Calculated properties

Hf₃TiS₇Se (space group Cm, monoclinic) was studied in HSE06+D3(BJ), where its computed widest gap near the Fermi level equals 1.051 eV and its computed gap between filled and empty levels equals 1.051 eV.
Zr₆CN (space group P-31c, trigonal) was studied in r²SCAN, where its lattice constant a equals 5.716 Å and its lattice constant c equals 10.59 Å.
Within r²SCAN, KNa₂Au₃P₂ (potassium sodium gold phosphide) (space group R-3m, rhombohedral) is found to have an electron effective mass of 0.25 electron masses.
Within r²SCAN+SOC, Sb incorporated on the W sublattice (Sb_W) in Ta₂WN₃ (tantalum tungsten nitride) (space group P3, trigonal) (1 in 6) is found to have a density of states within about 0.4 eV of the Fermi level of 0.280 states/eV per atom.